Within r2SCAN+rVV10, the reaction Hf(NEtMe)4 → C12H31HfN4* + H* (by C-H scission, on the surface's metal atoms; Hf(NEtMe)4 = tetrakis(ethylmethylamido)hafnium) on W(110) with a (2×1) overlayer of 0.5 ML O in threefold hollow sites (1.13 nm² supercell) (remark: crowded by its periodic images) is found to have an atoms-in-molecules (AIM) charge of the reacting W atom at the transition state of 0.43 e, an atoms-in-molecules (AIM) charge of the reacting C atom at the transition state of 0.53 e and an atoms-in-molecules (AIM) charge of the reacting H atom at the transition state of -0.24 e.